Computed values

Mo₄W₅ (No. 139)
functional: PET-OMAD-S (machine-learned potential)
remark: without LO-TO splitting
top zone-centre optical mode: 248 cm⁻¹

Sc2InN (R-3m)
functional: DFT (r2SCAN)
formation energy: -1.35 eV/atom

Ag₄CaMg₂ (No. 139)
functional: DFT-LDA
calculated band-gap energy: 0.00 eV

Cu2ZnSiO4 (I-4)
functional: DFT (r2SCAN)
density: 5.304 g/cm³
mean nearest-neighbour (NN) spacing: 1.795 Å
cell parameter a: 4.553 Å
cell length c: 8.595 Å
⟨d⟩ from the Cu site to its 4 NNs: 2.102 Å

OPdSc₃ (No. 140)
functional: LDA (VWN)
calculated band-gap energy: 0.00 eV

KScTe₂ (No. 194)
functional: DFT-LDA
second-order elastic constant C13: 23.03 GPa
second-order elastic constant C33: 62.76 GPa
second-order elastic constant C44: 23.50 GPa
Poisson's ratio (Voigt–Reuss–Hill average): 0.255
polycrystalline longitudinal sound velocity: 3.736 km s⁻¹
isotropic aggregate VS: 2.141 km s⁻¹

BaBr₆KRbSr (No. 146)
functional: WC
cell volume per atom: 40.8 Å3/atom

Ag₂BiCl₆Tl (No. 146), (0001) in-plane biaxial strain of +2%
functional: DFT (PBEsol)
remark: without LO-TO splitting
top zone-centre optical mode: 249 cm⁻¹

ordered Co₅Si₀.₅Ge₀.₅ (No. 44)
functional: MACE-MPA-0 (machine-learned potential)
bulk modulus B0: 196 GPa

AuGa₃Sc₂ (No. 156)
functional: SOGGA
cell volume per atom: 17.7 Å3/atom

InMg₂NaS₂Se₂ (No. 42)
functional: hybrid DFT (HSE06)
highest phonon frequency at q = 0 for the cell used in the calculation: 322.2 cm⁻¹
alloy formation enthalpy from the I4̄2m parent compounds NaMg₂InSe₄ and NaMg₂InS₄: 4.505 meV per atom

AlNiZn (No. 47)
functional: DFT (r2SCAN)
density of states within about 0.2 eV of the Fermi energy: 0.358 states/eV per atom
mean Fermi velocity ⟨vF⟩: 7.294 10⁵ m/s